Calculations on Cl on O's site in amorphous In-Ga-Zn oxide (In:Ga:Zn = 3:1:1) with HSE (remark: a learned potential made the glass; not checked against measurements; some of the neutral vacancies are shallow in r2SCAN, and may ionise in a larger cell) yield a standard deviation over sites of the Fermi level, counted upwards from the conduction band minimum, at which the ion takes two electrons and parts into a neutral O vacancy and a distant ion (charge +1) of 0.37 eV. With HSE06 (relaxed in HSE06), we obtain for F on O's site in amorphous In-Ga-Zn oxide (In:Ga:Zn = 1:3:6) (remark: a learned potential made the glass; not checked against measurements; some of the neutral vacancies are shallow in r2SCAN, and may ionise in a larger cell) a standard deviation over sites of the Fermi level, counted upwards from the conduction band minimum, at which the ion takes two electrons and parts into a neutral O vacancy and a distant ion (charge +1) of 0.24 eV.